Q: What does harmonic transition-state theory on RPBE//rev-vdW-DF2 give for the elementary step *WOCl$_{4}$ + *SiH$_{3}$ → *WOCl$_{3}$ + *SiH$_{3}$Cl on the W(110) surface?
A: The log10 k$_{fwd}$ (s⁻¹ per site, unit coverages) at 200 °C is 6.8, the log10 k$_{fwd}$ (s⁻¹ per site, unit coverages) at 300 °C is 7.9, the log10 k$_{fwd}$ (s⁻¹ per site, unit coverages) at 400 °C is 8.6 and the base-10 logarithm of the per-site reverse rate constant in s⁻¹ at 300 °C and unit coverages is 0.1.

Task: estimate the harmonic transition-state theory on RPBE//rev-vdW-DF2 result for the fragmentation of surface-bound Mo(CO)6 into surface-bound Mo(CO)5 and CO on the (110) face of molybdenum initially covered by 4.6 CO/nm² (in-plane cell area 1.75 nm²) (remark: the barrier may be too high, as the path starts above the reactants' lowest state; may be too fast, as any rise to the separated fragments isn't counted).
Answer: log10 of the forward rate constant in s⁻¹ at 200 °C 9.1, log10 of the forward rate constant in s⁻¹ at 300 °C 9.7, log10 of the forward rate constant in s⁻¹ at 400 °C 10.2 and log10 of the reactive uptake coefficient at 300 °C, excluding site blocking by the layer 0.0

Task: estimate the harmonic transition-state theory on r2SCAN+rVV10//rev-vdW-DF2 result for the reaction Ru(PhEt)* + O* → Ru* + cyclo[C(CH2CH3)(O)CHCHCHCHCH]* on Ru(0001) (PhEt: ethylbenzene) (remark: the same calculation in rev-vdW-DF2 missed its lab check on barriers; only an estimate, as no saddle converged).
Answer: log10 k$_{fwd}$ (s⁻¹ per site, unit coverages) at 200 °C -11.4, log10 k$_{fwd}$ (s⁻¹ per site, unit coverages) at 300 °C -7.4, log10 k$_{fwd}$ (s⁻¹ per site, unit coverages) at 400 °C -4.7 and base-10 logarithm of the per-site reverse rate constant in s⁻¹ at 300 °C and unit coverages 3.1

Q: What does harmonic transition-state theory on r2SCAN+rVV10//rev-vdW-DF2 give for HF_ads → F_ads + H_ads on NbSi$_{2}$(10$\bar{1}$2), Si-terminated (remark: the same calculation in rev-vdW-DF2 missed its lab check on barriers)?
A: The log10 of the forward rate constant in s⁻¹ at 200 °C is 11.1, the log10 of the forward rate constant in s⁻¹ at 300 °C is 11.1, the log10 of the forward rate constant in s⁻¹ at 400 °C is 11.2, the base-10 logarithm of the per-site reverse rate constant in s⁻¹ at 300 °C and unit coverages is -2.5 and the log10 of the reactive sticking probability at 300 °C is -0.9.